DFT results

## amorphous oxide of Ga and Zn in the atomic ratio 1:5, Zn atom (bonded to 4 O; 3.75 Å from the defect) at an O vacancy holding two H (charge +2; as one H on metal and a hydroxyl; the missing O was bonded to 2 Ga and 1 Zn; nearest metals Ga at 1.7 Å, Zn at 2.0 Å, Ga at 2.9 Å, Zn at 3.0 Å and Ga at 3.3 Å)
DFT-r2SCAN results
remark: not checked against measurements; a learned potential made the glass; without the cell's charged background, about 0.2 eV higher per unit of positive charge; with the core hole its sign may differ
Zn 1s binding energy shift without final-state effects, relative to the Zn average in the defect-free film: 0.52 eV
initial-state ΔBE(Zn 1s) vs. the same atom without the defect: 0.28 eV

## In-Ga-Zn oxide (amorphous, 5:1:6 metal atomic ratio), Zn atom (with a share of the trapped electrons; neighbours O at 1.87, 2.04 and 2.10 Å; nearest metal In at 2.52 Å; 3.88 Å from the defect) at interstitial H (charge -1; as a hydroxyl; nearest metals Zn at 2.3 Å, Zn at 2.6 Å, In at 2.7 Å, In at 2.9 Å and In at 2.9 Å)
DFT-r2SCAN results
remark: not checked against measurements; a learned potential made the glass; it may ionize in a larger cell; metals trap two of the electrons, and in HSE06 such forms are almost never as stable as charge +1; includes a lasting rearrangement of the glass; without the cell's charged background, about 0.2 eV higher per unit of positive charge; with the core hole its sign may differ
Zn 1s binding energy shift without final-state effects, relative to the Zn average in the defect-free film: 0.50 eV
initial-state ΔBE(Zn 1s) vs. the same atom without the defect: 0.77 eV

## amorphous In-Zn oxide (In:Zn = 1:2), Zn atom (bonded to 4 O; 1.99 Å from the defect) at an O vacancy (charge +2; the missing O was bonded to 2 In and 2 Zn; nearest metals Zn at 1.9 Å, In at 1.9 Å, Zn at 2.0 Å, In at 2.5 Å and Zn at 3.0 Å)
DFT-r2SCAN results
remark: not checked against measurements; a learned potential made the glass; without the cell's charged background, about 0.2 eV higher per unit of positive charge; with the core hole its sign may differ
Zn 1s binding energy shift without final-state effects, relative to the Zn average in the defect-free film: 0.01 eV
initial-state ΔBE(Zn 1s) vs. the same atom without the defect: 0.12 eV

## In-Ga-Zn oxide (amorphous, 2:1:3 metal atomic ratio), Zn atom (bonded to 4 O; 3.25 Å from the defect) at an O vacancy holding two H (charge 0; as two H on metals; the missing O was bonded to 2 In and 2 Zn; nearest metals In at 2.2 Å, In at 2.2 Å, Zn at 2.4 Å, Zn at 3.1 Å and Zn at 3.1 Å)
DFT-r2SCAN results
remark: not checked against measurements; a learned potential made the glass; with the core hole its sign may differ
Zn 1s binding energy shift without final-state effects, relative to the Zn average in the defect-free film: 0.14 eV
initial-state ΔBE(Zn 1s) vs. the same atom without the defect: -0.08 eV

## amorphous oxide of In and Zn in the atomic ratio 1:3, Zn atom (bonded to 4 O; 3.40 Å from the defect) at an O vacancy (charge 0; the missing O was bonded to 1 In and 3 Zn; nearest metals Zn at 1.6 Å, Zn at 1.8 Å, Zn at 1.8 Å, In at 2.6 Å and Zn at 3.1 Å)
DFT-r2SCAN results
remark: not checked against measurements; a learned potential made the glass; with the core hole its sign may differ
Zn 1s binding energy shift without final-state effects, relative to the Zn average in the defect-free film: 0.17 eV
initial-state ΔBE(Zn 1s) vs. the same atom without the defect: -0.01 eV

## amorphous Ga-Zn oxide (Ga:Zn = 1:2), Zn atom (with a share of the trapped electrons; neighbours O at 1.88 and 1.99 Å; nearest metal Zn at 2.40 Å; 1.77 Å from the defect) at an O vacancy holding one H (charge -1; as H on metal; the missing O was bonded to 1 Ga and 3 Zn; nearest metals Zn at 1.8 Å, Zn at 1.9 Å, Zn at 1.9 Å, Ga at 2.3 Å and Zn at 3.2 Å)
DFT-r2SCAN results
remark: not checked against measurements; a learned potential made the glass; metals trap two of the electrons, and in HSE06 such forms are almost never as stable as charge +1; without the cell's charged background, about 0.2 eV higher per unit of positive charge; with the core hole its sign may differ
Zn 1s binding energy shift without final-state effects, relative to the Zn average in the defect-free film: 0.67 eV
initial-state ΔBE(Zn 1s) vs. the same atom without the defect: 0.36 eV

## amorphous oxide of Ga and Zn in the atomic ratio 5:1, Zn atom (bonded to 4 O; 3.51 Å from the defect) at interstitial H (charge -1; as H on metal; nearest metals Ga at 1.6 Å, Ga at 2.3 Å, Ga at 2.6 Å, Ga at 3.0 Å and Ga at 3.2 Å)
DFT-r2SCAN results
remark: not checked against measurements; a learned potential made the glass; usually not the lowest form at this charge; without the cell's charged background, about 0.2 eV higher per unit of positive charge; with the core hole its sign may differ
Zn 1s binding energy shift without final-state effects, relative to the Zn average in the defect-free film: -0.02 eV
initial-state ΔBE(Zn 1s) vs. the same atom without the defect: -0.24 eV

## In-Ga-Zn oxide (amorphous, 1:1:2 metal atomic ratio), Zn atom (bonded to 4 O; 3.89 Å from the defect) at an O vacancy holding one H (charge +1; as H on metal; the missing O was bonded to 1 In and 2 Zn; nearest metals Zn at 1.9 Å, Zn at 1.9 Å, In at 2.8 Å, Ga at 3.2 Å and Ga at 3.4 Å)
DFT-r2SCAN results
remark: not checked against measurements; a learned potential made the glass; without the cell's charged background, about 0.2 eV higher per unit of positive charge; with the core hole its sign may differ
Zn 1s binding energy shift without final-state effects, relative to the Zn average in the defect-free film: 0.15 eV
initial-state ΔBE(Zn 1s) vs. the same atom without the defect: -0.08 eV

## amorphous oxide of In and Zn in the atomic ratio 2:1, Zn atom (bonded to 5 O; 3.78 Å from the defect) at interstitial H (charge +1; as a hydroxyl; nearest metals Zn at 2.3 Å, Zn at 2.4 Å, In at 2.7 Å, Zn at 2.9 Å and In at 2.9 Å)
DFT-r2SCAN results
remark: not checked against measurements; a learned potential made the glass; without the cell's charged background, about 0.2 eV higher per unit of positive charge; with the core hole its sign may differ
Zn 1s binding energy shift without final-state effects, relative to the Zn average in the defect-free film: 0.12 eV
initial-state ΔBE(Zn 1s) vs. the same atom without the defect: -0.14 eV

## In-Ga-Zn oxide (amorphous, 1:4:1 metal atomic ratio), Zn atom (bonded to 4 O; to 5 O without the defect; 2.71 Å from the defect) at an O vacancy holding one H (charge +1; as H on metal; the missing O was bonded to 2 Ga and 1 Zn; nearest metals Ga at 1.7 Å, Ga at 2.2 Å, Zn at 2.7 Å, Ga at 2.9 Å and Ga at 3.5 Å)
DFT-r2SCAN results
remark: not checked against measurements; a learned potential made the glass; without the cell's charged background, about 0.2 eV higher per unit of positive charge; with the core hole its sign may differ
Zn 1s binding energy shift without final-state effects, relative to the Zn average in the defect-free film: 0.60 eV
initial-state ΔBE(Zn 1s) vs. the same atom without the defect: 0.91 eV

## amorphous oxide of Ga and Zn in the atomic ratio 2:1, Zn atom (bonded to 4 O; 2.63 Å from the defect) at interstitial H (charge +1; as a hydroxyl; nearest metals Ga at 2.5 Å, Zn at 2.6 Å, Ga at 3.2 Å, Zn at 3.3 Å and Ga at 3.3 Å)
DFT-r2SCAN results
remark: not checked against measurements; a learned potential made the glass; includes a lasting rearrangement of the glass; without the cell's charged background, about 0.2 eV higher per unit of positive charge; with the core hole its sign may differ
Zn 1s binding energy shift without final-state effects, relative to the Zn average in the defect-free film: 0.43 eV
initial-state ΔBE(Zn 1s) vs. the same atom without the defect: 0.06 eV

## amorphous oxide of Ga and Zn in the atomic ratio 1:1, Zn atom (bonded to 4 O; 3.64 Å from the defect) at an O vacancy holding two H (charge +2; as one H on metal and a hydroxyl; the missing O was bonded to 2 Ga and 1 Zn; nearest metals Ga at 1.7 Å, Ga at 1.9 Å, Zn at 2.3 Å, Zn at 2.7 Å and Ga at 3.4 Å)
DFT-r2SCAN results
remark: not checked against measurements; a learned potential made the glass; without the cell's charged background, about 0.2 eV higher per unit of positive charge; with the core hole its sign may differ
Zn 1s binding energy shift without final-state effects, relative to the Zn average in the defect-free film: 0.07 eV
initial-state ΔBE(Zn 1s) vs. the same atom without the defect: 0.10 eV

## amorphous oxide of In and Zn in the atomic ratio 1:1, Zn atom (bonded to 4 O; 3.74 Å from the defect) at an O vacancy holding one H (charge -1; as H on metal; the missing O was bonded to 1 In and 2 Zn; nearest metals Zn at 1.7 Å, Zn at 1.9 Å, In at 2.1 Å, Zn at 3.3 Å and Zn at 3.5 Å)
DFT-r2SCAN results
remark: not checked against measurements; a learned potential made the glass; it may ionize in a larger cell; metals trap two of the electrons, and in HSE06 such forms are almost never as stable as charge +1; without the cell's charged background, about 0.2 eV higher per unit of positive charge; with the core hole its sign may differ
Zn 1s binding energy shift without final-state effects, relative to the Zn average in the defect-free film: 0.06 eV
initial-state ΔBE(Zn 1s) vs. the same atom without the defect: -0.02 eV

## amorphous In-Ga-Zn oxide (In:Ga:Zn = 1:3:2), Zn atom (bonded to 4 O; 2.14 Å from the defect) at an O vacancy (charge +2; the missing O was bonded to 1 In, 1 Ga and 2 Zn; nearest metals Ga at 2.0 Å, Zn at 2.1 Å, Zn at 2.5 Å, In at 2.7 Å and Ga at 3.5 Å)
DFT-r2SCAN results
remark: not checked against measurements; a learned potential made the glass; includes a lasting rearrangement of the glass; without the cell's charged background, about 0.2 eV higher per unit of positive charge; with the core hole its sign may differ
Zn 1s binding energy shift without final-state effects, relative to the Zn average in the defect-free film: 0.26 eV
initial-state ΔBE(Zn 1s) vs. the same atom without the defect: 0.49 eV

## In-Ga-Zn oxide (amorphous, 2:3:1 metal atomic ratio), Zn atom (bonded to 3 O; to 4 O without the defect; 3.19 Å from the defect) at interstitial H (charge -1; as a hydroxyl; nearest metals Ga at 2.3 Å, In at 2.8 Å, In at 2.8 Å, In at 2.9 Å and Ga at 2.9 Å)
DFT-r2SCAN results
remark: not checked against measurements; a learned potential made the glass; metals trap two of the electrons, and in HSE06 such forms are almost never as stable as charge +1; includes a lasting rearrangement of the glass; without the cell's charged background, about 0.2 eV higher per unit of positive charge; with the core hole its sign may differ
Zn 1s binding energy shift without final-state effects, relative to the Zn average in the defect-free film: 1.04 eV
initial-state ΔBE(Zn 1s) vs. the same atom without the defect: 0.78 eV

## In-Ga-Zn oxide (amorphous, 1:3:6 metal atomic ratio), Zn atom (neighbours O at 1.83, 1.88 and 1.89 Å; nearest metal Zn at 2.99 Å; 2.62 Å from the defect) at an O vacancy (charge +2; the missing O was bonded to 4 Zn; nearest metals Zn at 2.1 Å, Zn at 2.6 Å, Zn at 2.8 Å, Zn at 2.9 Å and Ga at 3.5 Å)
DFT-r2SCAN results
remark: not checked against measurements; a learned potential made the glass; without the cell's charged background, about 0.2 eV higher per unit of positive charge; with the core hole its sign may differ
Zn 1s binding energy shift without final-state effects, relative to the Zn average in the defect-free film: 0.89 eV
initial-state ΔBE(Zn 1s) vs. the same atom without the defect: 1.18 eV